Computed values

Zn₂Li₂Sr₃As₄ (space group P-3m1) was studied in HSE (remark: doubtful: it includes the strain energy of another functional's geometry), where its formation energy per atom equals -0.98 eV atom⁻¹.

Within r2SCAN+D3(BJ), Se2Cl (space group C2/m) is found to have a formation energy per atom of -0.17 eV atom⁻¹.

Within PET-MAD-S 1.6 (machine-learned potential), Pb2TeSe (space group P4mm) is found to have a formation energy per atom of -0.41 eV atom⁻¹.

Al₅Cr (space group P-62m) was studied in SevenNet-0 (machine-learned potential), where its formation energy per atom equals -0.12 eV atom⁻¹.

Ga₂PtPd₂ (space group C2) was studied in DFT-LDA (remark: doubtful: it includes the strain energy of another functional's geometry), where its formation energy per atom equals -0.50 eV atom⁻¹.

Ag₂Cu₄MoTi (space group P-4m2) was studied in SevenNet-0 (machine-learned potential), where its formation energy per atom equals 0.18 eV atom⁻¹.

Within RPA@r2SCAN, HgSnSe (space group R3m) (remark: doubtful: it includes the strain energy of another functional's geometry) is found to have a formation energy per atom of -0.14 eV atom⁻¹.

Within GGA-PBEsol, W3Cr3C2N4 (space group P3m1) is found to have a formation energy per atom of -0.12 eV atom⁻¹.

Within LAK, SiPtGe (space group Pnma) (remark: doubtful: it includes the strain energy of another functional's geometry) is found to have a formation energy per atom of -0.16 eV atom⁻¹.

Within HSE, VCs₃Te₄ (space group I-43m) is found to have a formation energy per atom of -0.87 eV atom⁻¹.

RhKCs₂F₆ (space group Fm-3m) was studied in MS2, where its formation energy per atom equals -2.39 eV atom⁻¹.

Within PET-OMat-S (machine-learned potential), HgBa₅ (space group C2/m) is found to have a formation energy per atom of -0.16 eV atom⁻¹.

Within r2SCAN+D3(BJ), C₄H₆N₄O₃Te₂ (space group P-1) is found to have a formation energy per atom of -0.11 eV atom⁻¹.

SnTi₃ (space group Pm-3m) was studied in HSE, where its formation energy per atom equals -0.28 eV atom⁻¹.

HfSn2ZrS8 (space group C2/m) was studied in r²SCAN, where its formation energy per atom equals -1.09 eV atom⁻¹.

AlGa₃La₁₂ (space group P4/mmm) was studied in PET-OMat-S (machine-learned potential), where its formation energy per atom equals -0.24 eV atom⁻¹.